Computed values

## tetragonal strontium titanate [No. 140], Co_Ti, charge 0, spin 1/2, about C1 symmetry, nucleus: Ti with 6 O at 1.89 to 2.04 Å, 3.89 Å from the atom with the most spin
hybrid DFT (HSE06) results
remark: not checked against measurements; some of the distortion may be the host's own
quadrupole coupling constant eQV_zz/h for titanium-47: 6.10 MHz
EFG asymmetry (Vxx − Vyy)/Vzz: 0.87

## Ni(CO)2 adsorbed on Al-terminated Ni2Al3(10-11)
RPBE//rev-vdW-DF2 results
remark: the same calculation in rev-vdW-DF2 missed its lab check
ΔE_form (ref. Ni(s), CH4(g), H2O(g), H2(g)): 2.31 eV

## amorphous Ga-Zn oxide (Ga:Zn = 1:5), O atom (bonded to 1 Ga and 3 Zn; 3.65 Å from the defect) at interstitial H (charge +1; as a hydroxyl; nearest metals Zn at 2.4 Å, Zn at 2.6 Å, Zn at 3.1 Å, Ga at 3.1 Å and Zn at 3.1 Å)
DFT (r2SCAN) results
remark: not checked against measurements; a learned potential made the glass; without the cell's charged background, about 0.2 eV higher per unit of positive charge; with the core hole its sign may differ
O 1s binding energy shift in the initial-state approximation, relative to the O mean in the pristine film: 0.53 eV
initial-state O 1s core-level binding energy shift relative to the same atom in the defect-free structure: 0.05 eV

## wurtzite aluminum nitride, Hf_Al-O_N pair, charge -1, spin 1/2, about Cs symmetry, nucleus: O with 3 Al at 1.78 to 1.94 Å and 1 Hf at 2.08 Å, part of the defect, 2.08 Å from the atom with the most spin
r²SCAN on HSE06 geometries results
remark: in a test radical the isotropic part was over 25% off the all-electron value
Fermi contact hyperfine coupling a_iso of ¹⁷O: 2.84 MHz
anisotropic ¹⁷O hyperfine coupling constant b (A∥ = a + 2b): -3.53 MHz

## monoclinic zirconia [No. 14], Ni_Zr, overall spin moment 2 μB when the defect charge is 0, 1 μB when it is -1
DFT (r2SCAN) results
remark: the same atoms are lower as another defect; the spin is unsure; the host also self-traps holes; such energies were too low in their lab check
vertical optical transition energy for hole ionization at q = 0: 1.45 eV

## pristine (010) facet of Pnma NiSi (smallest lattice constant b), Cl atom (in Cl3Nb; bonded to Nb, and to Si of the surface; Cl-Nb 2.91 Å, Cl-surface Si 2.13 Å) of reacted NbCl5 (split into Cl3Nb (on Ni and Si), Cl (on Si) and Cl (on Ni and Si)), coverage = 0.89/nm2
PBEsol ΔSCF on r²SCAN+rVV10 geometries results
remark: not checked against measurements; the thin slab distorts; the surface is metastable, as it has a lower form; other products may be lower
ΔEB(Cl 2p3/2) + Φ(adsorbate-free surface), relative to the average over 5 Cl bonded to Nb in gaseous NbCl5: -2.47 eV

## HZO [No. 7], La_Zr-Ti_Hf pair, polar orthorhombic phase, Hf and Zr in alternate (001) planes, charge 0, spin 1/2, about C1 symmetry, nucleus: Ti with 7 O at 1.82 to 2.59 Å, part of the defect, 2.59 Å from the atom with the most spin
hybrid DFT (HSE06) results
remark: transition-metal guests' couplings missed their lab check; a lower, rearranged state exists
isotropic part of the ⁴⁷Ti hyperfine tensor: 2.17 MHz
dipolar hyperfine constant T for ⁴⁷Ti (A∥ = a_iso + 2T): 0.28 MHz

## amorphous oxide of Ga and Zn in the atomic ratio 1:1, Ga atom (bonded to 4 O; 3.20 Å from the defect) at interstitial H (charge +1; as a hydroxyl; nearest metals Ga at 2.4 Å, Zn at 2.6 Å, Zn at 2.9 Å, Ga at 3.2 Å and Zn at 3.2 Å)
LAK on r²SCAN geometries results
remark: such values missed their lab check; a learned potential made the glass; includes a lasting rearrangement of the glass
C_Q (e²qQ/h) of ⁷¹Ga: 17.3 MHz

## P-3m1 hexagonal La2O3 (01-11) film, free-standing, 6 cation layers, (2×1) cell, each of the two faces with 2 × O adsorbed as peroxide per 55 Å² cell, indexed on a 3.9 × 3.9 × 6.1 Å cell
one-shot HSE06 on r²SCAN+rVV10 orbitals and geometries results
remark: this method missed its lab check; the k-mesh can miss a band edge
bulk-referenced ionization potential (average of the two surfaces): 6.91 eV

## pristine InAs(110), etch step *In + *AsH2 + HF(g) → *In-F + AsH3(g) (HF turning AsH2 into AsH3; once the site has reacted with 2 HF), 1.57 nm² supercell
r²SCAN+rVV10 results
remark: the saddle covers only a later part of the step
dipole change Δμ per cell along the outward surface normal (TS minus starting surface): 0.11 e Å

## gas-phase proton-transfer reaction WO2(CH3O)Cl + CH3OH → WO2(CH3O)2 + HCl
PBE0-D3(BJ)//ωB97X-D3(BJ) results
remark: the same calculation in ωB97M-V missed its lab check on transition metals' reaction enthalpies
298 K reaction enthalpy: 13.5 kJ mol⁻¹

## zinc-blende InP [F-43m], Mg on In's site next to P on In's site, charge +1, Cs symmetry, atom: the defect's Mg, with 4 P as neighbours
DFT (r2SCAN) results
remark: further local modes may be missing
largest wavenumber from the one-atom partial Hessian (rest of the lattice frozen): 291 cm-1
single-atom vibrational frequency along the axis of intermediate stiffness with all other atoms frozen: 272 cm-1
single-atom vibrational frequency in the softest direction with all other atoms frozen: 236 cm-1

## amorphous oxide of In and Zn in the atomic ratio 1:3, O atom (of a hydroxyl; neighbours Zn at 1.94 Å (which has 4 O), In at 2.06 Å (6 O); H at 0.999 Å; 1.0 Å from the defect) at interstitial H (charge +1; as a hydroxyl; nearest metals Zn at 2.3 Å, Zn at 2.5 Å, In at 2.6 Å, In at 2.9 Å and Zn at 2.9 Å)
DFT (r2SCAN) results
remark: such values missed their lab check; a learned potential made the glass; includes a lasting rearrangement of the glass
C_Q(¹⁷O): -5.11 MHz
electric-field-gradient (EFG) asymmetry η: 0.85

## a-In–Ga–Zn–O with cation ratio In:Ga:Zn = 1:4:1, O atom (of those within 4 Å) whose 1s level changes most at interstitial H (charge -1)
HSE06 ΔSCF on r²SCAN geometries results
remark: not checked against measurements; a learned potential made the glass; without the cell's charged background, about 0.2 eV higher per unit of positive charge; some sites include a lasting rearrangement of the glass; most sites probably have a lower form
average O 1s chemical shift from the mean oxygen binding energy in the defect-free film (32 sites): -0.43 eV
O 1s binding energy minus its mean over O atoms in the defect-free film, lowest of 32 sites: -1.14 eV
O 1s chemical shift with respect to the average O 1s binding energy in the defect-free film, highest of 32 sites: 0.44 eV
mean O 1s binding-energy shift of the 6 sites coordinated by 2 Ga and 1 Zn, referenced to the mean for O in the defect-free film: -0.57 eV
avg. ΔBE(O 1s) (4 sites bonded to 3 Ga, vs. mean O BE of the defect-free film): -0.04 eV
mean O 1s binding-energy shift of the 3 sites coordinated by 2 In and 1 Ga, referenced to the mean for O in the defect-free film: -0.48 eV

## (010)-oriented β-Ga2O3 with a hydroxylated surface, 5.8 terminal and 5.8 bridge-bonded OH per nm², reaction O-Sn(NMe2)3* + H2O → O-Sn(NMe2)2(OH)* + HNMe2 (co-reactant's ligand exchange; following O-H* + Sn(NMe2)4 → O-Sn(NMe2)3* + HNMe2; the grafted Sn is bonded to one O and one OH of the surface), surface cell area 1.37 nm²
r²SCAN+rVV10 results
remark: the reference surface relaxed to a lower form; the saddle may be that of another motion
QTAIM (Bader) charge of the reacting Ga atom at the transition state: 1.99 e
QTAIM (Bader) charge of the reacting Sn atom at the transition state: 2.38 e
QTAIM (Bader) charge of the reacting N atom at the transition state: -1.26 e

## P substituting for Si at the coincidence interface of Si-terminated NiSi2(111) with O-terminated α-quartz SiO2(0001), most stable site, one solute atom per 0.88 nm², matched at 7:4 surface cells, rotated by 19.1°, SiO2 strained by 2.4% and 2.4%
DFT (r2SCAN) results
remark: an idealized interface, with no sites tried inside the SiO2; the partner has distorted
shortest P-Ni distance from the solute: 2.35 angstrom
shortest P-Si distance from the solute: 2.37 angstrom
shortest P-O distance from the solute: 2.99 angstrom
net Bader charge of the P solute: -1.30 e
Voronoi polyhedral volume of the P solute atom: 16.5 Å^3

## carbon-bridged OSG (SiCOH) with bridging CH2:O = 1:3 (model Si32C16O48H32), reaction Si-C + H2S → Si-SH + H-C of one molecule with one Si-C bond, one bond picked for low TS energy, initial length 1.85 Å, attacked Si coordination: 2 O + 2 C, leaving C coordination: 2 H + 2 Si (106°, 111°, 114° to the bond), values at the TS
r²SCAN+rVV10 results
remark: the glass is a bond-switching model
magnitude of the imaginary frequency with all other glass atoms fixed: 326 cm-1
distance of the departing carbon atom from the attacked silicon atom: 2.21 angstrom
distance between the attacked Si and the S of the molecule: 2.64 angstrom
S–H distance (S from the molecule, H the transferred atom): 1.92 angstrom
internuclear distance r from the migrating H to the leaving-group C: 1.22 angstrom

## theta-alumina [No. 12], Mg_Al, charge 0, spin 1/2, on the Al site with 6 O at a mean 1.93 Å, about C1 symmetry, nucleus: Mg with 6 O at 1.96 to 2.12 Å, part of the defect, 2.12 Å from the atom with the most spin
hybrid DFT (HSE06) results
remark: HSE06, which gave the structure, may spread the hole too far
²⁵Mg quadrupolar coupling constant CQ: 7.79 MHz
EFG asymmetry (Vxx − Vyy)/Vzz: 0.67
local spin population from Voronoi analysis: -0.004 electrons
net s-electron spin within the atom's projector augmented-wave sphere: -0.001 electrons
local p-channel spin population (PAW-sphere projection): -0.001 electrons
d-projected spin magnetization within the atom's PAW sphere: -0.001 electrons

## gas-phase ligand-exchange reaction ZrH2Cl2 + AlH3 → ZrH3Cl + AlH2Cl
collision-limit rate theory on PBE0-D3(BJ)//ωB97X-D3(BJ) results
remark: not checked against measurements; no saddle was found, and the real rate may be far lower; the pair may be trapped as a complex
common logarithm of an upper bound on the second-order rate coefficient in cm³ molecule⁻¹ s⁻¹ at 100 °C in the infinite-pressure limit: -17.0
common logarithm of an upper bound on the second-order rate coefficient in cm³ molecule⁻¹ s⁻¹ at 200 °C in the infinite-pressure limit: -15.2
common logarithm of an upper bound on the second-order rate coefficient in cm³ molecule⁻¹ s⁻¹ at 300 °C in the infinite-pressure limit: -14.0
common logarithm of an upper bound on the second-order rate coefficient in cm³ molecule⁻¹ s⁻¹ at 400 °C in the infinite-pressure limit: -13.2

## adsorbate-free m-WO3(001), etch step *W + *OH + HCl(g) → *W-Cl + H2O(g) (HCl turning OH into H2O; once the site has reacted with 1 HCl), surface unit cell of 1.08 nm²
HSE06-D3(BJ)//r²SCAN+rVV10 results
remark: not checked against measurements; a better way to the gas may need less
desorption energy (E_des) of the gas-phase product: 2.11 eV

## single-layer NbOI2-type TaOFCl with F up and Cl down, after relaxation of an initially polar structure
DFT-PBEsol results
remark: not checked against measurements; it has no polar well
lattice constant along the M–O chain axis: 3.828 angstrom
repeat distance along the halogen-bridged axis: 6.268 angstrom
thickness measured from the bottom atomic plane to the top atomic plane: 3.51 angstrom
metal dimerisation, long minus short metal-metal distance across the halogen bridges: 0.669 angstrom
electrostatic potential difference (top vacuum minus bottom vacuum): -1.089 V

## amorphous InGaZnO4 with a surface OH density of 6.9 nm⁻², reaction OH* + H2S → SH* + H2O (surface group's replacement), 1.16 nm² surface cell
RPBE//r²SCAN+rVV10 results
remark: not checked against measurements; a higher saddle may lie on the way; one patch of a glass that a learned potential made; other bonds change too; the saddle covers only a later part of the step; the saddle covers only part of the step
barrier of the reverse reaction (largest minimum-to-saddle energy rise): 0.91 eV

## Ni at the Σ7 (111) twist grain boundary in fcc Cu, one solute atom per 1.16 nm²
DFT (r2SCAN) results
remark: only its sign was checked against measurements
ΔW_sep per solute atom (Rice-Wang), solute at the most stable site of either fracture surface, negative for embrittlement: 0.01 eV
work of separation with solute minus that without, per area (solute at the most stable site of either fracture surface): 0.00 J/m²

## gas-phase dissociative electron attachment e⁻ + V(vinyl)4 → V(vinyl)3 + C2H3⁻
r²SCAN-D4//ωB97X-D3(BJ) results
remark: not checked against measurements
thermochemical threshold at 0 K: 1.76 eV